First-principles data

Compound	Space group	System	Functional	Remark	Result
Ti2AlC	P63/mmc, No. 194	interstitial fluorine (F_i) diffusion, highest saddle on the three-dimensional diffusion path, nearest neighbours of F: 6 Ti, host C displaced from lattice positions	DFT (r2SCAN)	-	nearest F–Ti separation 2.18 Å; F offset from the closest perfect-lattice C position (a vacancy) 0.06 Å
Ti-O hydrolysis step in acidic wet etching of TiO2 (modeled by the Ti(OH)3-OTi(OH)3 cluster) with aqueous H3O⁺	-	reactants plus 4 explicit H2O, etchant conc. 1 M, hydrolysis route	ωB97M-V/SMD//B3LYP-D4	this method missed its lab check; includes the metal's uptake of water; the metal may hold too few waters; forms with a further bridge, which can be much lower, were left out	Gibbs free energy of the reactant complex relative to the separated reactants at 25 °C -33.5 kJ/mol; activation free energy ΔG‡ for breaking the Ti-O bond at 25 °C (referenced to infinitely separated reactants) 17.6 kJ/mol; ΔGPC relative to isolated reactants (T = 25 °C) -3.0 kJ/mol
hydroxylated anatase TiO2(001) slab with 4.7 terminally bound OH per nm² of surface	-	C atom (in C6H15O3Ti; bonded to H, O and 2 C; one of 2 alike) of the adsorbed product of the step O-Ti(OiPr)3* + H2O → O-Ti(OH)(OiPr)2* + iPrOH (earlier: Ti(OiPr)4 binds at O-H and loses OiPr as iPrOH), at a coverage of 0.78/nm²	HSE06 ΔSCF on r2SCAN+rVV10 geometries	not checked against measurements; the real surface's full reconstruction is left out; the product may have lower forms	core-level C 1s binding-energy shift (relative to C bonded to H, O and 2 C in gaseous Ti(OiPr)4) -0.17 eV
Si(110) slab with H atoms on the remaining surface sites	-	band of the antisymmetric C-H stretch of CH3 bonded to Si (2 modes per cell) at the reacting site after the step SiH3CH3(g) → SiH3* + CH3* (at two bonded surface atoms (bare Si and bare Si)), supercell cross-section 1.3 nm²	r2SCAN+rVV10	the product may have lower forms	position of the band's lowest-lying mode in the harmonic approximation 3101 1/cm; highest harmonic normal-mode frequency within the band 3117 1/cm
Si–C bond scission by water in the low-k SiOCH cluster model Si(OH)3–CH3 under aqueous conditions	-	direct path (no adduct), 1 extra explicit water, pure water	LC-ωPBE-D3(BJ)/SMD//B3LYP-D4	this method missed its lab check; the change with temperature is unreliable	log10 of the Eyring rate constant per bond (s⁻¹) in pure water at 80 °C -19.1; log10 of the Eyring rate constant per bond (s⁻¹) in pure water at 160 °C -14.5
cubic boron nitride	-	hydrogen interstitial, μ_tot(q = +1) = 0 μB, μ_tot(q = 0) = 1 μB	DD-r2SCAN	such values missed their lab check	reorganisation energy λ for q = +1, starting at the q = 0 equilibrium geometry 0.85 eV; Huang–Rhys factor on the q = +1 potential energy surface, starting from the q = 0 structure 8.3; 1D effective phonon energy ħΩ, charge +1, +1/0 CCD 94 meV; reorganisation energy λ for q = 0, starting at the q = +1 equilibrium geometry 1.03 eV; Huang–Rhys factor on the q = 0 potential energy surface, starting from the q = +1 structure 8.9; 1D effective phonon energy ħΩ, charge 0, +1/0 CCD 111 meV
cod release from surface-bound Pt(CH3)(cod) on Pt(111), with both fragments remaining adsorbed	-	cod: 1,5-cyclooctadiene	harmonic transition-state theory on optB88-vdW//rev-vdW-DF2	the same calculation in rev-vdW-DF2 missed its lab check on barriers	log10 of the forward rate coefficient in s⁻¹ at 200 °C 6.6; log10 of the forward rate coefficient in s⁻¹ at 300 °C 7.9; log10 of the forward rate coefficient in s⁻¹ at 400 °C 8.7; 300 °C reverse rate constant per site at unit coverages, log10(k/s⁻¹) 8.1
bixbyite indium oxide	Ia-3, No. 206	carbon-gallium pair (C_O–Ga_In), energetically preferred configuration in each charge state	hybrid DFT (HSE06)	an unsure charge correction; not checked against measurements	pressure coefficient of the (+4/+3) transition level relative to the valence band maximum -11 meV/GPa; shift per unit pressure of the (+4/+3) trap depth measured from the conduction band edge, EC − ET 48 meV/GPa
In-Ga-O in the amorphous phase (In:Ga at. ratio 1:2)	-	O atom (neighbours Ga at 1.82 Å (which has 4 O), Ga at 1.84 Å (4 O); 3.78 Å from the defect) at an O vacancy (charge 0; the missing O was bonded to 2 In and 1 Ga; nearest metals In at 1.6 Å, Ga at 1.8 Å, In at 2.7 Å, Ga at 3.0 Å and Ga at 3.3 Å), broadened by 1 eV, energy scale aligned to the experimental peak of ZnO	r2SCAN with half a core hole	not checked against measurements; a learned potential made the glass	O K-edge absorption cross section at the 1st of 2 peaks 1.22 Mb; oxygen K-edge photoabsorption cross section at peak 2 of 2 0.45 Mb
CH3CH2I* → C2H5* + I* on Mo(110) precovered with 4.5 N(CH3)2/nm²	-	cell cross-section 1.12 nm^2	harmonic transition-state theory on rev-vdW-DF2	this method missed its lab check on clean surfaces' barriers; the layer rearranges into a higher form than its reference, and a lower one may exist; the barrier may be too low, as DFT didn't follow the whole path	300 °C reverse rate constant per site at unit coverages, log10(k/s⁻¹) -0.4
single Na atom on a free-standing 1H-MoS2 sheet one layer thick, with one S vacancy on its upper face, stretched 6% biaxially	-	adsorbed state reached from the upper face, periodic substrate layer of 80 atoms	HSE06+rVV10 on r2SCAN+rVV10 geometries	-	HOMO energy relative to the vacuum level on the atom's side -5.67 eV; LUMO level, with the atom-side vacuum level as zero -4.82 eV
the reaction Ir(MeCp)(cod)* → Ir(MeCp)* + cod* on Ir(211)	-	cod: 1,5-cyclooctadiene	rev-vdW-DF2	this method missed its lab check; an adsorbate's ring lies on the surface, and has nearly left its metal; DFT didn't follow the whole path; an earlier saddle may be higher	ETS − EIS, with the adsorbed reactant as initial state 0.78 eV
amorphous ZrO2 on amorphous Al2O3	-	O atom (bonded to 3 Zr at 2.02 to 2.25 Å; 4.0 Å from the defect's centre; 4.8 Å into the amorphous ZrO2 from the interface) at interstitial H (charge -1; 2.0 Å into the amorphous ZrO2 from the interface) in a stack	HSE06 ΔSCF	atoms' shifts narrowly missed their lab check; one small model of the interface	O 1s chemical shift relative to the same atom in the absence of the defect -0.36 eV
V_Ga near the HfO2/GaN(0001) interface	-	d = 6.1 Å into GaN from interface 1, the (0001) (Ga-polar) face of GaN against HfO2, 4-fold N coordination, Fermi level at the GaN valence-band maximum, vs. α-Ga	hybrid DFT (HSE06)	one site in one model; a hybrid's energy for a metal is a doubtful reference; not checked against measurements	E_form(q = 0) 7.85 eV; E_form(q = -1) 9.24 eV
MFM capacitor at V = 0 (film: Pca21 Hf0.5Zr0.5O2 (001), both electrodes: W (110))	-	8 cation planes thick, ordered alloy, bcc W strained to fit the film, abrupt single-domain model, polarization counted from cubic fluorite, with Nb in place of all the outermost cations and 1/2 O added for each outermost cation at its top interface, at the bottom electrode	TASK on r2SCAN+rVV10 geometries	the same calculation in r2SCAN+rVV10 missed its lab check; includes any change in the interface's bonding	change in electron Schottky barrier height on polarization reversal (P away from minus toward the electrode) -0.57 eV
zinc selenide	-	selenium on the zinc site, μ_tot(q = +1) = 1 μB, μ_tot(q = 0) = 0 μB	hybrid DFT (HSE06)	such values missed their lab check	emission bandwidth at 0 K for electron capture by a center of charge +1 0.24 eV; emission FWHM at 0 K for hole capture in charge state 0 0.14 eV
β-Si3N4 (0001) facet functionalized with OH at 6.0/nm² and NH at 6.0/nm²	-	C atom (in C8H25N4Zr; bonded to 3 H and N; one of 8 alike) of reacted Zr(NMe2)4 (turned into C8H25N4Zr (with H from the slab, on O)), at a coverage of 0.67/nm²	HSE06 ΔSCF on r2SCAN+rVV10 geometries	not checked against measurements; the surface is metastable, as it has a lower form; other products may be lower	core-electron binding-energy shift, C 1s, relative to C bonded to 3 H and N in Zr(NMe2)4 gas, averaged over 8 such sites 0.13 eV
clean Ru(0001)	-	one impact of a neutral 25 eV Cl atom, perpendicular impact, aimed 0.77 Å laterally from a surface Ru at the very top and 1.30 Å from a deeper Ru 2.0 Å beneath the top, 0 K slab, at the instant of greatest force on the projectile	r2SCAN molecular dynamics	one trajectory, not a mean	F_projectile 66.8 eV/Å; internuclear distance between the projectile and the closest Ru atom 1.47 Å; height of the topmost host atom minus that of the projectile -1.10 Å; kinetic energy E_kin of the bombarding particle 8.79 eV
a-InGaZnO (In:Ga:Zn = 1:4:1)	-	O atom (bonded to 2 Ga and 1 Zn; 2.62 Å from the defect) at an O vacancy holding two H (charge +2; as one H on metal and a hydroxyl; the missing O was bonded to 3 Ga; nearest metals Ga at 1.5 Å, Zn at 2.9 Å, Ga at 3.0 Å, Ga at 3.0 Å and Ga at 3.0 Å)	DFT (r2SCAN)	not checked against measurements; a learned potential made the glass; includes a lasting rearrangement of the glass; without the cell's charged background, about 0.2 eV higher per unit of positive charge; with the core hole its sign may differ	initial-state chemical shift of the O 1s binding energy from its mean in the defect-free film -0.13 eV; initial-state ΔBE(O 1s) vs. the same atom without the defect 0.25 eV
hydroxyl-terminated β-Ga2O3(010), 5.8 terminal OH and 5.8 bridging OH per nm²	-	reaction O-GaEt2* + H2O2 → O-GaEt(OEt)* + H2O (oxidant's insertion; following O-H* + GaEt3 → O-GaEt2* + C2H6; the grafted Ga is bonded to one O and one OH of the surface), periodic surface cell, 1.37 nm²	HSE06-D3(BJ)//r2SCAN+rVV10	not checked against measurements	E_ads before reaction (negative = bound) -0.97 eV; energy change on going from the separated reactants to the separated products -4.21 eV; reaction energy ΔE, separated reactants → separated products, at the most favorable site found -4.32 eV; energy of reaction from isolated reactants to adsorbed products, before any product desorbs -4.79 eV; energy required to desorb the gaseous product 0.58 eV
stepped V(110) surface with a single Ir adatom at a close-packed step	-	-	transition-state theory on PBEsol	the same calculation in r2SCAN+rVV10 missed its lab check on barriers; the prefactor is assumed, and may be tenfold off	push-out rate per path for descending the step at 25 °C 7.2e+06 s⁻¹; push-out rate per path for descending the step at 100 °C 8.4e+07 s⁻¹; push-out rate per path for descending the step at 250 °C 1.4e+09 s⁻¹; push-out rate per path for descending the step at 400 °C 6.4e+09 s⁻¹
a-InGaZnO (In:Ga:Zn = 4:2:3)	-	O atom (neighbours Ga at 1.85 Å (which has 5 O), Zn at 1.89 Å (4 O), Ga at 1.89 Å (4 O)), no defects, quench #6, broadening = 1 eV, energy calibrated to expt. ZnO peak	LAK with a full core hole on r2SCAN geometries	not checked against measurements; a learned potential made the glass	O K-edge absorption cross section at the 1st of 2 peaks 0.98 Mb; oxygen K-edge photoabsorption cross section at peak 2 of 2 1.09 Mb
reaction Sc(N(CH3)2)3* → Sc(N(CH3)2)2* + N(CH3)2* on Sc/Si-terminated ScSi(010) (axes c < a < b)	-	-	rev-vdW-DF2	this method puts whole depositions too far uphill	reaction energy with each species adsorbed separately 0.78 eV
amorphous In-Ga-Zn oxide (In:Ga:Zn = 3:2:1)	-	O atom (bonded to 2 In and 1 Ga at 1.82 to 2.10 Å), defect-free, quenched sample 8	r2SCAN with semicore states	such values missed their lab check; a learned potential made the glass	¹⁷O quadrupolar coupling constant C_Q 4.15 MHz